DFT results

Within MACE-MPA-0+D3(BJ) (machine-learned potential), Cs6Ag3AuI2 (space group I4mm, #107) is found to have a shear sound speed (polycrystalline) of 1.188 km s⁻¹ and a Debye temperature from elastic wave velocities of 112.1 K.
Within PET-MAD-S 1.6+D3(BJ) (machine-learned potential), Ca4Zn3HgAs4 (space group P1, #1) is found to have a shear sound speed (polycrystalline) of 2.231 km s⁻¹ and a Debye temperature from elastic wave velocities of 261.0 K.
Hf2TiIr9 (space group P-3m1, #164) was studied in PET-OMAD-S (machine-learned potential), where its shear sound speed (polycrystalline) equals 2.806 km s⁻¹ and its Debye temperature from elastic wave velocities equals 378.8 K.
K2AlTlTe4 (space group I-42m, #121) was studied in PET-OMAD-S+D3(BJ) (machine-learned potential), where its shear sound speed (polycrystalline) equals 1.633 km s⁻¹ and its Debye temperature from elastic wave velocities equals 173.7 K.
Within PET-OMat-S (machine-learned potential), Nb2CoPd3 (space group C2) is found to have a shear sound speed (polycrystalline) of 2.451 km s⁻¹ and a Debye temperature from elastic wave velocities of 329.6 K.
Within HISS, SrGa2Se2Te2 (space group Cccm, #66) is found to have a shear sound speed (polycrystalline) of 1.831 km s⁻¹ and a Debye temperature from elastic wave velocities of 194.1 K.
Ti3AuRh2 (space group P4/mmm, #123) was studied in DFT-PBEsol, where its shear sound speed (polycrystalline) equals 2.262 km s⁻¹ and its Debye temperature from elastic wave velocities equals 307.4 K.
Within DFT-r2SCAN, MgTe (space group R3m, #160) is found to have a shear sound speed (polycrystalline) of 1.904 km s⁻¹ and a Debye temperature from elastic wave velocities of 197.0 K.
Within PET-OMat-S (machine-learned potential), ZrTi3Zn2N2 (space group Pm, #6) is found to have a shear sound speed (polycrystalline) of 3.599 km s⁻¹ and a Debye temperature from elastic wave velocities of 493.5 K.
Sr3CaZn2N3Cl3 (space group Cm) was studied in DFT-PBEsol, where its shear sound speed (polycrystalline) equals 2.526 km s⁻¹ and its Debye temperature from elastic wave velocities equals 313.7 K.
ordered Zn0.75Cd0.25O2 (space group R-3, #148) was studied in MACE-MPA-0 (machine-learned potential), where its shear sound speed (polycrystalline) equals 2.825 km s⁻¹ and its Debye temperature from elastic wave velocities equals 426.6 K.
Within DFT-PBEsol, RuCuBi2O6 (space group R3, #146) (remark: not the ground state) is found to have a shear sound speed (polycrystalline) of 1.740 km s⁻¹ and a Debye temperature from elastic wave velocities of 246.8 K.
CuAuAl2S4 (space group I-4, #82) was studied in DFT-PBEsol, where its shear sound speed (polycrystalline) equals 2.184 km s⁻¹ and its Debye temperature from elastic wave velocities equals 274.3 K.
Within DFT-PBEsol, BaBi2O4 (space group Cmcm) is found to have a shear sound speed (polycrystalline) of 2.079 km s⁻¹ and a Debye temperature from elastic wave velocities of 270.2 K.
Within DFT-PBEsol, TaV2C3 (space group P-6m2, #187) is found to have a shear sound speed (polycrystalline) of 3.875 km s⁻¹ and a Debye temperature from elastic wave velocities of 601.0 K.
Within MACE-MPA-0 (machine-learned potential), ScMnFeCo3 (space group R3m, #160) is found to have a shear sound speed (polycrystalline) of 2.844 km s⁻¹ and a Debye temperature from elastic wave velocities of 400.0 K.